According to DFT (r2SCAN), a Li interstitial complexed with substitutional B on the Ga site (Li$_\text{i}$–B$_\text{Ga}$) in GaN (charge +1, Cs symmetry, local vibrational mode: the 6th highest of 9, in a phonon gap) has a fraction of the mode's kinetic energy on one N atom 1.79 Å from the defect B atom of 0.27, a proportion of the vibrational mode's kinetic energy localised on the boron of the defect of 0.18, a fraction of the mode's kinetic energy on one N atom 1.58 Å from the defect B atom of 0.13, a fraction of the mode's kinetic energy on one N atom 1.67 Å from the defect B atom of 0.12 and a fraction of the mode's kinetic energy on one N atom 1.69 Å from the defect B atom of 0.12.